ordered Cd0.2Zn0.8Se0.2Te0.8 in R3m (biaxially strained by +2.4% in the (10-10) plane) was studied in r2SCAN+D4, where its strain energy Es equals 8.972 meV atom⁻¹ and its avg. in-plane stress (+ = tension) equals 2.080 GPa.
ordered AlP0.8As0.2 in I-4m2 (-3.6% [100] uniaxial strain, lateral dimensions fixed) was studied in r2SCAN, where its strain energy Es equals 14.80 meV atom⁻¹ and its axial stress under uniaxial loading (tensile positive) equals -6.431 GPa.
Within r2SCAN, ordered Mg0.75Zn0.25Se in Amm2 (biaxially strained by -2% in the (010) plane) is found to have a strain energy Es of 5.352 meV atom⁻¹ and an avg. in-plane stress (+ = tension) of -1.636 GPa.
Within r2SCAN, Ca4AsSbO in I4mm (biaxially strained by +1.6% in the (100) plane) is found to have a strain energy Es of 4.375 meV atom⁻¹ and an avg. in-plane stress (+ = tension) of 1.743 GPa.
Within SevenNet-l3i5 (machine-learned potential), Nb3WO8 in Pm-3m (uniaxially strained by +0.8% along [111]) is found to have a strain energy Es of 0.186 meV atom⁻¹ and an axial stress under uniaxial loading (tensile positive) of 0.702 GPa.
Within GFN1-xTB (tight binding), fcc Pd (biaxially strained by +1.5% in the (111) plane) is found to have a strain energy Es of 2.502 meV atom⁻¹ and an avg. in-plane stress (+ = tension) of 1.878 GPa.
GaAlPAs in R3m (-3% uniaxial strain along [0001], other dimensions held) was studied in GFN1-xTB (tight binding), where its strain energy Es equals 8.161 meV atom⁻¹ and its axial stress under uniaxial loading (tensile positive) equals -4.029 GPa.
Within LDA, ordered Cs0.5K0.25Rb0.25CaSb in I4mm (uniaxially strained by -0.5% along [100]) is found to have a strain energy Es of 0.105 meV atom⁻¹ and an axial stress under uniaxial loading (tensile positive) of -0.167 GPa.
In3AlNSb3 in Amm2 (under +4.5% shear between [010] and [001]) was studied in PET-OMAD-S (machine-learned potential), where its strain energy Es equals 3.834 meV atom⁻¹ and its shear stress component equals 1.060 GPa.
Within PBEsol, CsHF in C2/m (uniaxially strained by -1.5% along [100]) is found to have a strain energy Es of 0.644 meV atom⁻¹ and an axial stress under uniaxial loading (tensile positive) of -0.615 GPa.
LiCdInSe3 in Cm (biaxially strained by +2.4% in the (001) plane) was studied in LDA, where its strain energy Es equals 4.686 meV atom⁻¹ and its avg. in-plane stress (+ = tension) equals 1.234 GPa.
Within r2SCAN, Zn6S3Se2Te in P3m1 (+1.5% equibiaxial strain in (0001), other strain components zero) is found to have a strain energy Es of 4.738 meV atom⁻¹ and an avg. in-plane stress (+ = tension) of 2.215 GPa.
Within MACE-MPA-0 (machine-learned potential), CaTlSbBr2Cl4 in C2 (+3% uniaxial strain along [001]) is found to have a strain energy Es of 1.003 meV atom⁻¹ and an axial stress under uniaxial loading (tensile positive) of 0.296 GPa.
AgInGa4S4Se4 in P-42m (under +1.5% shear between [110] and [001]) was studied in r2SCAN, where its strain energy Es equals 0.312 meV atom⁻¹ and its shear stress component equals 0.276 GPa.
Within r2SCAN, CuPt-ordered InAlP2 in R3m (-1% biaxial strain in the (0001) plane) is found to have a strain energy Es of 2.492 meV atom⁻¹ and an avg. in-plane stress (+ = tension) of -1.750 GPa.
Ca2Co3Au in R-3m (biaxially strained by -2% in the (10-10) plane) was studied in CHGNet 0.3.0 (machine-learned potential), where its strain energy Es equals 5.258 meV atom⁻¹ and its avg. in-plane stress (+ = tension) equals -2.453 GPa.
Within r2SCAN, scheelite-type ScVO4 in I41/a (+1.5% equibiaxial strain in (001), other strain components zero) is found to have a strain energy Es of 6.374 meV atom⁻¹ and an avg. in-plane stress (+ = tension) of 6.279 GPa.
Within r2SCAN+D3(BJ), WMo2S2Se4 in Cm (uniaxially strained by +1.2% along [010]) is found to have a strain energy Es of 1.630 meV atom⁻¹ and an axial stress under uniaxial loading (tensile positive) of 2.188 GPa.
Within PET-OMAD-S (machine-learned potential), AgAlSiSe4 in I-4 (uniaxially strained by -1% along [001]) is found to have a strain energy Es of 0.240 meV atom⁻¹ and an axial stress under uniaxial loading (tensile positive) of -0.329 GPa.
Within CHGNet 0.3.0 (machine-learned potential), Cs2NaRhF6 in Fm-3m (biaxially strained by +4.5% in the (001) plane) is found to have a strain energy Es of 8.373 meV atom⁻¹ and an avg. in-plane stress (+ = tension) of 1.592 GPa.
Within PET-OMat-S (machine-learned potential), ordered Ga0.5Al0.5N in R3m (biaxially strained by -1% in the (0001) plane) is found to have a strain energy Es of 3.163 meV atom⁻¹ and an avg. in-plane stress (+ = tension) of -4.594 GPa.
Within GFN1-xTB (tight binding), B7P2As3Sb2 in R3m (biaxially strained by +2.4% in the (11-20) plane) is found to have a strain energy Es of 16.63 meV atom⁻¹ and an avg. in-plane stress (+ = tension) of 7.775 GPa.
3R-MoS2 in R3m (+2.4% shear strain between [1-100] and [0001]) was studied in r2SCAN+D3(BJ), where its strain energy Es equals 0.603 meV atom⁻¹ and its shear stress component equals 0.469 GPa.
Within LDA, 2H-SiC (+2.4% [1-100] uniaxial strain, lateral dimensions fixed) is found to have a strain energy Es of 9.114 meV atom⁻¹ and an axial stress under uniaxial loading (tensile positive) of 11.91 GPa.
Si7C in Pmm2 (+2.4% [010] uniaxial strain, lateral dimensions fixed) was studied in PBEsol, where its strain energy Es equals 6.286 meV atom⁻¹ and its axial stress under uniaxial loading (tensile positive) equals 4.666 GPa.
zinc-blende HgSe in F-43m (-0.5% uniaxial strain along [111]) was studied in MACE-MPA-0 (machine-learned potential), where its strain energy Es equals 0.129 meV atom⁻¹ and its axial stress under uniaxial loading (tensile positive) equals -0.264 GPa.
Within SOGGA, rock salt InN (biaxially strained by -1.6% in the (110) plane) is found to have a strain energy Es of 7.865 meV atom⁻¹ and an avg. in-plane stress (+ = tension) of -6.243 GPa.
Within HSE06, Ga2NAs in P3m1 (+1.5% equibiaxial strain in (11-20), other strain components zero) (remark: doubtful: the cell isn't fully relaxed) is found to have a strain energy Es of 5.084 meV atom⁻¹ and an avg. in-plane stress (+ = tension) of 3.398 GPa.
Cs4AuCuAs2 in C2/m (+1.5% [100] uniaxial strain, lateral dimensions fixed) was studied in r2SCAN, where its strain energy Es equals 0.773 meV atom⁻¹ and its axial stress under uniaxial loading (tensile positive) equals 0.448 GPa.
CuSn4 in Ccce (uniaxially strained by +2% along [010]) was studied in HISS (remark: doubtful), where its strain energy Es equals 3.206 meV atom⁻¹.
Within LDA, BeGeN2 in I-42d (-0.8% biaxial strain in the (100) plane) is found to have a strain energy Es of 1.336 meV atom⁻¹ and an avg. in-plane stress (+ = tension) of -2.953 GPa.
ordered Zn0.5Cd0.5O in P4/mmm (uniaxially strained by +2.4% along [001]) was studied in MACE-MPA-0 (machine-learned potential), where its strain energy Es equals 2.561 meV atom⁻¹ and its axial stress under uniaxial loading (tensile positive) equals 2.760 GPa.